Calculated properties

Compound, Space group, Case, Theory, Result
Cr2GaC MAX phase, P63/mmc, "Ag substituting for Ga, 1 in 8", PBEsol, unit-cell edge length a 2.829 Å; lattice constant c 12.52 Å; ⟨d⟩ from the doped site to its 12 NNs 2.763 Å; volume change per atom 0.972 %
In4Al3Sb7, Cm, "neutral Al vacancy (site 1 of 3), 42-atom cell", HSE06, calculated maximum gap around the Fermi energy 0.804 eV; calculated E_gap (HOMO-LUMO) 0.000 eV